Q: What does optB86b-vdW give for monoclinic InSe [C2/m, monoclinic] (remark: doubtful: it includes the strain energy of another functional's geometry)?
A: The energy difference ΔE with respect to the P63/mmc phase is 1.87 meV atom⁻¹.